* ScTeSe (Cmcm), (010) surface plane, 14.5-Å-thick slab: DFT (PBEsol) computed E$_{gap}$ 0.00 eV
* La2CuSn4 (Pm): BLYP computed E$_{gap}$ 0.00 eV
* YMg$_5$Ca$_2$ (I4/mmm), (100) surface plane, 13.3-Å-thick slab: HSE06 hybrid DFT computed E$_{gap}$ 0.00 eV
* Pb2CdSeTe2 (C2/m), (110) surface, 8.3 Å film: HSE06 hybrid DFT computed E$_{gap}$ 1.77 eV